DFT results

BaLa(BO3)2 (space group R-3) | r²SCAN | absorption cross section per particle volume (C_abs/V) for a small sphere immersed in water, 400 to 700 nm: 2.0 μm²/μm³ | absorption cross section per particle volume (C_abs/V) for a small sphere immersed in water, 700 to 1350 nm: 9.7 μm²/μm³
IrIn6Bi2 (space group Amm2) | r2SCAN+rVV10 | absorption cross section per particle volume (C_abs/V) for a small sphere immersed in water, 400 to 700 nm: 11 μm²/μm³ | absorption cross section per particle volume (C_abs/V) for a small sphere immersed in water, 700 to 1350 nm: 3.0 μm²/μm³
Ti3Ru2 intermetallic (space group P4/mmm) | r²SCAN | absorption cross section per particle volume (C_abs/V) for a small sphere immersed in water, 400 to 700 nm: 7.7 μm²/μm³ | absorption cross section per particle volume (C_abs/V) for a small sphere immersed in water, 700 to 1350 nm: 4.0 μm²/μm³
Y2In3Sn3 intermetallic (space group Pmmm) | r²SCAN | absorption cross section per particle volume (C_abs/V) for a small sphere immersed in water, 400 to 700 nm: 12 μm²/μm³ | absorption cross section per particle volume (C_abs/V) for a small sphere immersed in water, 700 to 1350 nm: 3.1 μm²/μm³
Cu5Au6Al intermetallic (space group P2/m) | r²SCAN | absorption cross section per particle volume (C_abs/V) for a small sphere immersed in water, 400 to 700 nm: 28 μm²/μm³ | absorption cross section per particle volume (C_abs/V) for a small sphere immersed in water, 700 to 1350 nm: 1.6 μm²/μm³
W2Rh3Ir3 intermetallic (space group P-6m2) | r²SCAN | absorption cross section per particle volume (C_abs/V) for a small sphere immersed in water, 400 to 700 nm: 5.8 μm²/μm³ | absorption cross section per particle volume (C_abs/V) for a small sphere immersed in water, 700 to 1350 nm: 3.1 μm²/μm³
Y6SnAs2Se3 (space group C2/m) | r2SCAN+rVV10 | absorption cross section per particle volume (C_abs/V) for a small sphere immersed in water, 400 to 700 nm: 14 μm²/μm³ | absorption cross section per particle volume (C_abs/V) for a small sphere immersed in water, 700 to 1350 nm: 14 μm²/μm³
Hf2Zn3Ga3 intermetallic (space group Pmmm) | r²SCAN | absorption cross section per particle volume (C_abs/V) for a small sphere immersed in water, 400 to 700 nm: 9.2 μm²/μm³ | absorption cross section per particle volume (C_abs/V) for a small sphere immersed in water, 700 to 1350 nm: 6.8 μm²/μm³
NpIr2B2C (space group I4/mmm) | r²SCAN | absorption cross section per particle volume (C_abs/V) for a small sphere immersed in water, 400 to 700 nm: 13 μm²/μm³ | absorption cross section per particle volume (C_abs/V) for a small sphere immersed in water, 700 to 1350 nm: 5.3 μm²/μm³
LaCuP2 (space group Fmm2) | r²SCAN | absorption cross section per particle volume (C_abs/V) for a small sphere immersed in water, 400 to 700 nm: 9.4 μm²/μm³ | absorption cross section per particle volume (C_abs/V) for a small sphere immersed in water, 700 to 1350 nm: 5.0 μm²/μm³
sodium copper sulfide (Na2Cu2S3) (space group C2/m) | r²SCAN | absorption cross section per particle volume (C_abs/V) for a small sphere immersed in water, 400 to 700 nm: 10 μm²/μm³ | absorption cross section per particle volume (C_abs/V) for a small sphere immersed in water, 700 to 1350 nm: 16 μm²/μm³
Zr3Mn2Cu intermetallic (space group P4/mmm) | r²SCAN | absorption cross section per particle volume (C_abs/V) for a small sphere immersed in water, 400 to 700 nm: 19 μm²/μm³ | absorption cross section per particle volume (C_abs/V) for a small sphere immersed in water, 700 to 1350 nm: 5.9 μm²/μm³
CsCuZrTeS2 (space group Cmcm) | r2SCAN+rVV10 | absorption cross section per particle volume (C_abs/V) for a small sphere immersed in water, 400 to 700 nm: 13 μm²/μm³ | absorption cross section per particle volume (C_abs/V) for a small sphere immersed in water, 700 to 1350 nm: 1.1 μm²/μm³
CaPdGa intermetallic (space group Pnma) | r²SCAN | absorption cross section per particle volume (C_abs/V) for a small sphere immersed in water, 400 to 700 nm: 27 μm²/μm³ | absorption cross section per particle volume (C_abs/V) for a small sphere immersed in water, 700 to 1350 nm: 5.5 μm²/μm³
MoNi2Rh (space group Pmm2) | r²SCAN | absorption cross section per particle volume (C_abs/V) for a small sphere immersed in water, 400 to 700 nm: 6.5 μm²/μm³ | absorption cross section per particle volume (C_abs/V) for a small sphere immersed in water, 700 to 1350 nm: 2.6 μm²/μm³
CaSc5In6 intermetallic (space group Immm) | r²SCAN | absorption cross section per particle volume (C_abs/V) for a small sphere immersed in water, 400 to 700 nm: 15 μm²/μm³ | absorption cross section per particle volume (C_abs/V) for a small sphere immersed in water, 700 to 1350 nm: 4.6 μm²/μm³
lanthanum yttrium tin carbide (La2YSnC) (space group P4/mmm) | r²SCAN | absorption cross section per particle volume (C_abs/V) for a small sphere immersed in water, 400 to 700 nm: 14 μm²/μm³ | absorption cross section per particle volume (C_abs/V) for a small sphere immersed in water, 700 to 1350 nm: 7.1 μm²/μm³
SrCuBi intermetallic (space group P63/mmc) | r2SCAN+rVV10 | absorption cross section per particle volume (C_abs/V) for a small sphere immersed in water, 400 to 700 nm: 14 μm²/μm³ | absorption cross section per particle volume (C_abs/V) for a small sphere immersed in water, 700 to 1350 nm: 1.4 μm²/μm³
LuZn12 intermetallic (space group I4/mmm) | r²SCAN | absorption cross section per particle volume (C_abs/V) for a small sphere immersed in water, 400 to 700 nm: 7.8 μm²/μm³ | absorption cross section per particle volume (C_abs/V) for a small sphere immersed in water, 700 to 1350 nm: 3.7 μm²/μm³
titanium niobium vanadium boride (TiNb2V2B6) (space group Cmmm) | r²SCAN | absorption cross section per particle volume (C_abs/V) for a small sphere immersed in water, 400 to 700 nm: 13 μm²/μm³ | absorption cross section per particle volume (C_abs/V) for a small sphere immersed in water, 700 to 1350 nm: 4.8 μm²/μm³
samarium iridium silicide (Sm3Ir2Si2) (space group Cmcm) | r²SCAN | absorption cross section per particle volume (C_abs/V) for a small sphere immersed in water, 400 to 700 nm: 15 μm²/μm³ | absorption cross section per particle volume (C_abs/V) for a small sphere immersed in water, 700 to 1350 nm: 5.6 μm²/μm³
titanium vanadium arsenide (TiVAs) (space group Pnma) | r²SCAN | absorption cross section per particle volume (C_abs/V) for a small sphere immersed in water, 400 to 700 nm: 14 μm²/μm³ | absorption cross section per particle volume (C_abs/V) for a small sphere immersed in water, 700 to 1350 nm: 4.7 μm²/μm³
Ti2ZnIn (space group P4/mmm) | r²SCAN | absorption cross section per particle volume (C_abs/V) for a small sphere immersed in water, 400 to 700 nm: 15 μm²/μm³ | absorption cross section per particle volume (C_abs/V) for a small sphere immersed in water, 700 to 1350 nm: 5.1 μm²/μm³
La2Au4GeSi3 (space group P-4m2) | r²SCAN | absorption cross section per particle volume (C_abs/V) for a small sphere immersed in water, 400 to 700 nm: 14 μm²/μm³ | absorption cross section per particle volume (C_abs/V) for a small sphere immersed in water, 700 to 1350 nm: 7.0 μm²/μm³